First-principles data

| crystal | symmetry | case | theory | remark | WF [eV] | lab value |
|---|---|---|---|---|---|---|
| tetragonal GeO2 (germanium(IV) oxide) | No. 141 | (001) surface plane, 6.8 Å slab | PBE+D3(BJ) | - | 6.61 | GeO2 (rutile, P42/mnm): work function 5.5 eV |
| Cu | - | (111) film, about 8 Å thick, with Co for the outermost Cu | DFT-PBEsol | - | 5.32 | - |
| TaN | P-62m | (10-10) surface, 7.5 Å film | DFT-PBE | - | 4.38 | TaN (phase not stated): work function 4.3 eV (film, approximate, gate metal) |
| orthorhombic ordered ThSi0.5Ge0.5(010) | No. 26 | 5.9 Å slab | DFT-r2SCAN | - | 3.14 | - |
| Au1 Ga1 | - | (001)-oriented film, approximately 13 Å thick, with Sn on the outermost Ga sites | DFT (LDA) | doubtful | 4.41 | - |
| rhombohedral Co1 O2 Pt1(11-20) | No. 166 | 7.0 Å slab | DFT-PBE | - | 4.45 | - |
| WP | - | (100) film, about 9 Å thick | DFT-r2SCAN | - | 5.01 | - |
| orthorhombic dinickel germanide(001) | - | 10.9 Å slab | DFT (LDA) | - | 4.58 | - |
| orthorhombic nickel monogermanide(001) | No. 62 | 8.8 Å slab | DFT-r2SCAN | - | 4.62 | - |
| tetragonal C1 O2 Ti2(100) | No. 119 | 6.5 Å slab | DFT (LDA) | - | 4.09 | - |
| tetragonal Pt3 W1(100) | No. 139 | 3.9 Å slab | DFT-PBE | - | 5.50 | - |
| orthorhombic Pb1 Sr1(010) | No. 63 | 18.3 Å slab | DFT-PBEsol | - | 2.35 | - |
| CoAl | R-3m | (10-10) surface, 5.4 Å film | DFT-PBE | - | 4.00 | - |
| Mo1 Re1 S8 W2 | - | 2D sheet | DFT-r2SCAN | - | 4.32 | - |
| VF4 (vanadium(IV) fluoride) | - | Sc replacing vanadium (Sc_V) in a sheet, sublattice concentration 1/4 | DFT-r2SCAN | - | 8.49 | - |
| orthorhombic Fe1 Mn1 Ni2(110) | No. 47 | 4.0 Å slab | DFT-PBEsol | not the ground state | 4.70 | - |